Calculated properties

clean Cu(111) surface, surface Cu atom (bonded to 9 Cu, and to 2 C of the adsorbate; 0.2 Å above the adsorbate-free surface's top heavy atom) beside intact adsorbed (1,3-cyclohexadiene)(methylcyclopentadienyl)iridium, coverage = 0.67/nm2 / r²SCAN on r²SCAN+rVV10 geometries (remark: partly dissociated, with a bond stretched by over 18%) / Bader charge of Cu (ground state) 0.13 e / Bader charge of Cu (with the core hole, counting its charge) 0.62 e